1. NaSrP in P-62m: r2SCAN meta-GGA total (electronic + ionic) dielectric constant used for polaron modeling 15.8